## B at the Σ5 (001) twist grain boundary in bcc Mo, interstitial, 2.01 solute atoms per nm²
PBEsol + Landauer transport results
remark: the same calculation in r2SCAN missed its lab check on pure metals' clean boundaries; may not be converged
change in specific resistance relative to the clean grain boundary: 0.16 fΩ m²
specific resistance: 1.23 fΩ m²
R̄: 61.1 %
G/A (Landauer): 0.4957 ×10¹⁵ S/m²

## aluminum at the Σ5 [001](310) symmetrical tilt grain boundary in fcc copper, substitutional at Cu site, 4.95 solute atoms/nm²
r2SCAN + Landauer transport results
remark: this method missed its lab check on pure metals' clean boundaries; may not be converged
change in specific resistance relative to the clean grain boundary: 0.047 fΩ m²
specific resistance: 0.200 fΩ m²
R̄: 18.6 %
G/A (Landauer): 0.9311 ×10¹⁵ S/m²